First-principles data

TiBr₄ + SiH₃ → TiBr₃ + SiH₃Br reaction with all species adsorbed on Si-terminated TiSi₂(111) in the C54 structure
functional: rev-vdW-DF2
d_TS(Ti-Br), breaking bond: 3.61 Å
forming Br-Si bond distance at the TS: 3.06 Å
imaginary frequency of the transition state (magnitude, rigid slab): 22 cm^-1
net adsorbate charge at the transition state from Bader analysis: -1.04 e
change in forward activation energy on including zero-point energy: 0.00 eV

the reaction TiBr4* + Al* → TiBr3* + AlBr* on Al-terminated γ-TiAl(110)
functional: rev-vdW-DF2
d_TS(Ti-Br), breaking bond: 2.78 Å
forming Br-Al bond distance at the TS: 2.83 Å
imaginary frequency of the transition state (magnitude, rigid slab): 29 cm^-1
net adsorbate charge at the transition state from Bader analysis: -1.61 e
change in forward activation energy on including zero-point energy: -0.01 eV